{"formula": "WReS₂Te₂", "sg": "Cm, monoclinic", "case": "pressurized to 2 GPa", "xc": "LDA", "volume [Å³/atom]": 20}
{"formula": "Ag₂LaYS₄", "sg": "I4̄m2, tetragonal", "xc": "MVS", "mean electron effective mass [m_e]": 0.31}